1. RuCl2* → RuCl* + Cl* on Ru(0001): rev-vdW-DF2 Ru-Cl separation at the saddle point for the dissociating bond 3.02 Å, modulus of the imaginary harmonic frequency of the transition structure on a rigid slab 89 1/cm, q_Bader(ads) at the TS -0.67 e, ZPE correction to the forward barrier -0.01 eV
2. reaction RuCl* + H* → Ru* + HCl* on Ru/Si-terminated CsCl-type RuSi(110): rev-vdW-DF2 Ru-Cl separation at the saddle point for the dissociating bond 4.37 Å, forming Cl-H bond distance at the TS 1.32 Å, modulus of the imaginary harmonic frequency of the transition structure on a rigid slab 18 1/cm, q_Bader(ads) at the TS -0.70 e, ZPE correction to the forward barrier -0.01 eV